Simulation summary

We ran PBE on Co1 Fe1 in Cmmm, no. 65 and found that its magnetic moment is 2.14 μB per atom. Measurements on Co1 Fe1 (ordered CsCl type, Pm-3m) find a saturation moment per atom of 2.5 μB (298 K, atomically ordered, approximate value).
When the (100) face of Rb2 S3 in Cmc21, no. 36 (film 7.6 angstroms in thickness) is calculated with PET-OMAD-S (machine-learned potential), the surface energy is 0.21 J/m².
We ran PBE on the (001) face of S in Pm-3m, no. 221 (film 10.2 angstroms in thickness) (remark: doubtful: the cells may differ in a second way, such as a distortion that only some of them made, so their differences needn't come from the stated change) and found that its surface energy is -0.07 J/m².
When a freestanding sheet of Bi1 Sb1 Sn1 Te4 in R3m, no. 160 (1 layer thick) is calculated with HSEsol (remark: doubtful), the ionization energy is 5.32 eV.
We ran PBE on Al1 Ga2 In1 Sb4 in Cm, no. 8 and found that its mean distance from Sb to its 4 nearest neighbours is 2.740 Å.
We ran PET-MAD-S 1.6+D3(BJ) (machine-learned potential) on As1 In4 P2 Sb1 in Pmm2, no. 25 and found that its shear modulus (Hill average) is 25.58 GPa, its Young's modulus (Hill average) is 66.95 GPa, its Poisson's ratio (Hill average) is 0.309, its Vickers hardness (empirical estimate) is 3.863 GPa, its longitudinal speed of sound in a polycrystal is 4.172 km/s and its transverse speed of sound in a polycrystal is 2.195 km/s.
When C1 N2 Nb2 Ta1 in Amm2, no. 38 is calculated with PBEsol, the volume is 10.8 Å³ per atom.
When a freestanding sheet of Ge3 S7 Se3 Sn2 is calculated with rSCAN (remark: doubtful), the electron affinity is 5.63 eV.